Simulation summary

## intermetallic La₃Y₂ (space group R3̄m, rhombohedral), (0001)-oriented surface, 14.6 Å thin film
r²SCAN+SOC results
electronic density of states near the Fermi level (within about 0.2 eV): 1.236 states/eV per atom

## intermetallic Ca₂Pd₂Cu, film with its surfaces parallel to the (100) planes, with a thickness of about 7 Å, orientation given in the ordered crystal's own axes
hybrid DFT (HSE06) results
electronic density of states near the Fermi level (within about 0.2 eV): 0.326 states/eV per atom

## tungsten ruthenium nickel silicide W₂RuNi₂Si₄ (space group P3m1, trigonal)
DFT-PBEsol results
electronic density of states near the Fermi level (within about 0.2 eV): 0.423 states/eV per atom
G_Hill: 70.56 GPa
polycrystalline Young's modulus (Hill): 189.1 GPa
second-order elastic constant C11: 292.4 GPa
second-order elastic constant C12: 155.7 GPa
second-order elastic constant C13: 145.6 GPa

## intermetallic Au₅Cu₄Ga₂ (space group C2/m, monoclinic), (100)-oriented surface, 12.8 Å thin film
DFT-PBEsol results
electronic density of states near the Fermi level (within about 0.2 eV): 0.323 states/eV per atom

## tungsten iridium oxide WIrO₄ (space group Cmmm, orthorhombic)
DFT-PBEsol results
electronic density of states near the Fermi level (within about 0.2 eV): 0.267 states/eV per atom

## platinum nickel oxide PtNiO₂, film with its surfaces parallel to the (112̄0) planes, ≈7-Å-thick layer with the outermost Ni substituted by Hg, indices in the ordered crystal's lattice basis
DFT-PBEsol results
electronic density of states near the Fermi level (within about 0.2 eV): 0.386 states/eV per atom

## BaPdAg2Ga4 (space group R-3m), (10-10) surface, 3.8 Å film
hybrid DFT (HSE06) results
remark: doubtful
electronic density of states near the Fermi level (within about 0.2 eV): 0.337 states/eV per atom

## MgYScAl (space group F-43m)
r²SCAN+rVV10 results
electronic density of states near the Fermi level (within about 0.2 eV): 0.587 states/eV per atom
mean Fermi speed: 3.631 10⁵ m/s

## intermetallic Hf₂Au₃ (space group I4/mmm, tetragonal), (110)-oriented surface, 9.8 Å thin film
GAM results
electronic density of states near the Fermi level (within about 0.2 eV): 0.796 states/eV per atom

## molybdenum arsenide MoAs (space group P6̄m2, hexagonal), (112̄0)-oriented surface, 5.0 Å thin film
rMS-RPBEl results
electronic density of states near the Fermi level (within about 0.2 eV): 0.428 states/eV per atom

## intermetallic CaLaZn (space group I4mm, tetragonal)
r²SCAN+SOC results
electronic density of states near the Fermi level (within about 0.2 eV): 0.851 states/eV per atom
mean Fermi speed: 2.861 10⁵ m/s

## magnesium copper antimonide MgCuSb (space group P6₃mc, hexagonal), (101̄0)-oriented surface, 15.0 Å thin film
DFT-PBEsol results
electronic density of states near the Fermi level (within about 0.2 eV): 0.196 states/eV per atom